Simulation summary

crystal, space group, theory, V/N [Å³/atom]
Tl2BiNpS4, P2/m, r²SCAN+rVV10, 27